First-principles data

## Ti₃Mn (Immm, #71), under 4.5 GPa pressure
PBEsol results
remark: without LO-TO splitting
highest Γ-point phonon frequency: 286 cm-1